Simulation summary

Formula; Space group; System; Theory; E_strained − E_unstrained [meV/atom]; Average in-plane stress (tensile positive) [GPa]
Ga2PSb; R3m; +2.4% biaxial strain in the (0001) plane; r²SCAN; 12.24; 3.212